crystal	case	theory	remark	carbon-hydrogen distance in the activated complex (bond being broken) [angstrom]	magnitude of the TS imaginary frequency with the slab atoms held fixed [1/cm]	net charge on the adsorbate at the saddle point (Bader partitioning) [e]	zero-point vibrational energy correction to the forward reaction barrier [eV]
reaction Co(tmeda)Cl2* → Co(CH3N(CH2)CH2CH2N(CH3)CH3)Cl2* + H* on Si-terminated CoSi2(111) precovered with 6.1 I per nm²	1.49 nm² cell, tmeda: tetramethylethylenediamine	rev-vdW-DF2	the layer rearranges into a higher form than its reference, and a lower one may exist; the search may have missed a lower arrangement of the layer; the barrier may be too low, as DFT didn't follow the whole path	1.50	645	-0.78	-0.21
reaction Ru(hfac)2(CO)2* → Ru(CF3C(O)CC(CF3)O)(hfac)(CO)2* + H* on Ru(0001) precovered with 3.8 CO per nm²	1.59 nm² cell, hfac: hexafluoroacetylacetonate	rev-vdW-DF2	the barrier may be too high, as the path starts above the reactants' lowest state	1.68	910	-1.81	-0.19